Computed values

crystal; space group; case; method; remark; result
Sn2Cu3Au3; Amm2; -; LDA; -; longest Au bond length in the first coordination shell 3.213 Å
AuTe2I; Pmma; -2.4% [010] uniaxial strain; r2SCAN; -; "longest Au bond length in the first coordination shell 2.696 Å; average transverse strain 0.801 %"
Bi3Sn2In3Au7; P3m1; -; PBE; doubtful; longest Au bond length in the first coordination shell 3.421 Å
Ni2AuIn3; Cccm; at 7.5 GPa; PBEsol; -; "longest Au bond length in the first coordination shell 2.688 Å; volume change -5.557 %"
Au3Pd2Ir; C2/m; biaxial ε_∥ = -2.4%, (100) plane; PBEsol; -; "longest Au bond length in the first coordination shell 2.937 Å; strain perpendicular to the (100) plane 3.422 %"
SnNiCuAu; Pmn21; +1% [001] uniaxial strain; PBE; -; "longest Au bond length in the first coordination shell 2.995 Å; average transverse strain -0.411 %"
ZnAuP3; C2/m; +1.5% [100] uniaxial strain; PBEsol; -; "longest Au bond length in the first coordination shell 2.329 Å; average transverse strain -0.380 %"
In3Ag2Au; Amm2; +1% [100] uniaxial strain; LDA; -; "longest Au bond length in the first coordination shell 3.262 Å; average transverse strain -0.469 %"